{"compound": "FeCoB", "space_group": "Fmmm", "method": "r2SCAN", "free-carrier plasma frequency [eV]": 4.52, "rms Fermi velocity ⟨v_F²⟩^(1/2) [×10⁵ m/s]": 3.70, "electrical resistivity times electron MFP [×10⁻¹⁶ Ω m²]": 10.6, "smallest principal plasma frequency [eV]": 4.51, "maximum plasma frequency [eV]": 4.53, "figure of merit ρλ along the optimal transport axis [×10⁻¹⁶ Ω m²]": 9.03}
{"compound": "VMn₅Ru₆", "space_group": "Cmmm", "method": "r2SCAN", "shortest V–Ru distance [angstrom]": 2.57, "shortest Mn–Ru distance [angstrom]": 2.58}
{"compound": "Fr₂AgBi", "space_group": "Cmcm", "method": "r²SCAN+rVV10", "hull distance [meV atom⁻¹]": 0.0, "ρ [g cm⁻³]": 7.14, "spin-orbit-corrected formation energy per atom [eV per atom]": -0.375}
{"compound": "SrPtAl", "space_group": "Pbcm", "method": "r2SCAN", "Fermi-level density of states [per eV per atom]": 0.41}
{"compound": "Zr₃CSb", "space_group": "Cmcm", "method": "r2SCAN", "imaginary part of the interband dielectric function at 0.5 eV": 43, "imaginary part of the interband dielectric function at 0.75 eV": 28, "imaginary part of the interband dielectric function at 1 eV": 27, "imaginary part of the interband dielectric function at 1.25 eV": 25, "imaginary part of the interband dielectric function at 1.5 eV": 25, "imaginary part of the interband dielectric function at 2 eV": 15}
{"compound": "Y₆Ni₂Ga", "space_group": "Immm", "method": "r2SCAN", "(ρλ)_max (worst transport axis) [×10⁻¹⁶ Ω m²]": 39.3}
{"compound": "La₅Co₂Cu", "space_group": "I4/mcm", "method": "r2SCAN", "Fermi-level density of states [per eV per atom]": 0.95}
{"compound": "RbZnMnCl₅", "space_group": "C2/c", "method": "r²SCAN+U+rVV10", "formation energy from the elements [eV per atom]": -1.70}